Within r2SCAN meta-GGA, wurtzite-type GaN with zinc substituted on 16.7% and titanium on 16.7% of the cation sites ((0001) film, equibiaxial strain +2%, one SQS realization (Ga32Zn8Ti8N48), single polarization domain) (remark: the same calculation in r2SCAN+rVV10 missed its lab check) is found to have a piezoelectric constant d33,f of a clamped film (along its normal) of 4.74 pm/V.

Within LAK on r²SCAN geometries, Cl-doped SnO2 (P42/mnm, 1.04% of O sites substituted, 5.7×10²⁰ cm⁻³) (neutral dopants in a periodic supercell, undoped r2SCAN lattice parameters, C2v site symmetry, without SOC) (remark: not checked against measurements; another form is close in energy, and other methods may prefer it) is found to have a dopant scattering potential for electrons (rms matrix element times cell volume, between states 0.57 Å⁻¹ apart and 1.07 eV from the band edge) of 59 eV Å³.

An O atom (neighbours Ga at 1.86 Å (which has 4 O), In at 2.20 Å (5 O), In at 2.20 Å (6 O), In at 2.25 Å (5 O)) in amorphous In-Ga oxide (In:Ga = 3:1) (defect-free, quenched sample 4, 1 eV broadening, energy scale calibrated to ZnO's measured peak) was studied in LAK with a full core hole on r²SCAN geometries (remark: not checked against measurements; a learned potential made the glass), where its peak cross-section of the O K-edge absorption (1st of 2 peaks) equals 1.11 Mb and its peak cross-section of the O K-edge absorption (2nd of 2 peaks) equals 0.93 Mb.

Within LAK + Landauer transport, the body-centred cubic Mo(110) / Cl / body-centred cubic Mo(110) stack with Cl at 7.1 × 10¹⁴ cm⁻² (sequence from the lowest layer up, close-packed atomic rows parallel to each other) (remark: the same calculation in r2SCAN missed its lab check on sharp joins of pure metals; an idealized interface) is found to have a specific resistance of 1.31 fΩ m², a mean electron reflection probability of 59.4 % and a Landauer conductance per area of 0.4538 ×10¹⁵ S/m².

Within PBEsol on rescaled r²SCAN geometries (VASP), Ge substituting for Si at the (0001) single Shockley-type stacking fault, (3,1) in Zhdanov notation, in hexagonal carborundum (SiC) in P63mc (4H, Zhdanov sequence towards the Si face, q = 0) (remark: not checked against measurements) is found to have a segregation energy (on the site nearest the fault plane, negative if bound, from the bulk's hexagonal site) of 0.019 eV and a segregation energy (on the lowest site near the fault, negative if bound, from the bulk's hexagonal site) of 0.000 eV.

CH3CH(CH3)NCH2 adsorbed on the Al/Co-terminated CoAl(110) surface was studied in r²SCAN+rVV10//rev-vdW-DF2 (remark: the same calculation in rev-vdW-DF2 missed its lab check; the slab's lower magnetic state isn't used), where its adsorption energy (negative if bound) equals -2.46 eV and its formation energy (against CH4(g), NH3(g) and H2(g)) equals 2.25 eV.

An In atom (bonded to 6 O; 2.58 Å from the defect) at interstitial H (charge -1; as a hydroxyl; nearest metals Zn at 2.4 Å, In at 2.5 Å, Zn at 2.6 Å, In at 2.6 Å and Zn at 2.8 Å) in amorphous In-Zn oxide (In:Zn = 1:3) was studied in r2SCAN meta-GGA (remark: such values missed their lab check, which had only other elements; a learned potential made the glass; metals trap two of the electrons, and in HSE06 such forms are almost never as stable as charge +1; includes a lasting rearrangement of the glass), where its quadrupole coupling C_Q of ¹¹⁵In equals 204 MHz and its field-gradient asymmetry η equals 0.09.

Al(N(CH3)2)2F on Al-terminated Al3Ta(110) was studied in RPBE//rev-vdW-DF2 (remark: the same calculation in rev-vdW-DF2 missed its lab check on binding energies), where its harmonic free energy of adsorption at 10 Pa (200 °C) equals -0.07 eV, its harmonic free energy of adsorption at 10 Pa (300 °C) equals 0.25 eV and its harmonic free energy of adsorption at 10 Pa (400 °C) equals 0.56 eV.